Calculated properties

compound  method  remark  result
tetragonal Cu2CdSnTe4(001) covered by SiC(100) [F-43m]  r²SCAN+rVV10  -  work of separation per unit area 2.39 J m-2; d_min (film–substrate) 2.08 Å; interfacial dipole energy 1.24 eV
orthorhombic SrV2O6(001) covered by cubic YPt2(111)  r²SCAN+rVV10  this method failed a lab check: work of separation  work of separation per unit area 2.78 J m-2
cubic AlP(110) covered by rhombohedral KErS2(10-14)  r²SCAN+rVV10  -  work of separation per unit area 0.83 J m-2; d_min (film–substrate) 2.34 Å; interfacial dipole energy -1.63 eV
cubic V(110) covered by cubic YRh2(110)  r²SCAN+rVV10  -  work of separation per unit area 4.70 J m-2; d_min (film–substrate) 2.32 Å; work function difference (YRh2 minus V) -0.80 eV
Im-3m K(111) on R-3m GeSb2Te4(0001)  r²SCAN+rVV10  this method failed a lab check: work of separation  work of separation per unit area 0.68 J m-2
monoclinic Cu2SnS3(010) covered by cubic ScAuSn(110)  r²SCAN+rVV10  -  work of separation per unit area 1.57 J m-2; d_min (film–substrate) 2.48 Å; interfacial dipole energy -0.58 eV
trigonal HfSe2(0001) covered by tetragonal TeO2(110)  r²SCAN+rVV10  -  work of separation per unit area 0.21 J m-2; d_min (film–substrate) 3.28 Å; interfacial dipole energy 0.03 eV
orthorhombic YBO3(100) covered by cubic KBr(110)  r²SCAN+rVV10  -  work of separation per unit area 1.07 J m-2; d_min (film–substrate) 2.66 Å; interfacial dipole energy -0.52 eV
P63/mmc Tl(0001) on I4/mcm Mo5Si3(110)  r²SCAN+rVV10  -  work of separation per unit area 1.94 J m-2; d_min (film–substrate) 2.91 Å; work function difference (Tl minus Mo5Si3) -1.02 eV
orthorhombic PtO2(110) covered by hexagonal Ru(0001)  r²SCAN+rVV10  this method failed a lab check: work of separation  work of separation per unit area 3.27 J m-2
cubic CdS(110) covered by cubic InAs(110)  r²SCAN+rVV10  -  work of separation per unit interface area 1.24 J m-2; closest approach of atoms across the junction 2.55 Å; dipole at the interface -0.28 eV
Ru(0001)/YF3(001) (β-YF3 type)  r²SCAN+rVV10  this method failed a lab check: a work of adhesion's change between two substrates  interface separation energy 0.82 J m-2; metal–substrate work of adhesion Wa (not exceeding 2σ_metal) 0.82 J m-2; angle of contact 138 deg